substrate-free ZrO2 film with a thickness of 6 cation layers, cut parallel to the (100) plane of the polar Pca21 crystal, polar axis c, 1×2 cell, bare, doped with 2 N for O and 1 O vacancy per 51 Å² cell, dopants in the second cation layer | r2SCAN+rVV10 (remark: not checked against measurements; the doped film is only metastable) | mean doping-induced bond-vector change in cation layer 1 from the dopant-side face 0.60 Å | mean doping-induced bond-vector change in cation layer 2 from the dopant-side face 0.49 Å | mean doping-induced bond-vector change in cation layer 3 from the dopant-side face 0.18 Å | mean doping-induced bond-vector change in cation layer 4 from the dopant-side face 0.07 Å | mean doping-induced bond-vector change in cation layer 5 from the dopant-side face 0.04 Å | mean doping-induced bond-vector change in cation layer 6 from the dopant-side face 0.02 Å